Calculated properties

At the ωB97M-V/SMD//B3LYP-D4 with 12 explicit outer waters level, the aqueous-phase conversion of [Ru(C3H3O4)(H2O)4]⁺ to [Ru(C3H2O4)(H2O)4] with release of H⁺ (ligand, in any protonation state: malonate) (remark: this method missed its lab check; the method's mean absolute error on like measurements is 1.6 log units) shows a pKa at 25 °C of 1.0 and a standard Gibbs energy of reaction at 25 °C of 6.0 kJ/mol.